crystal	space group	method	lattice parameter a [Å]	c-axis lattice parameter [Å]
TiTa3Mn8	P3m1	PBEsol	4.729	7.774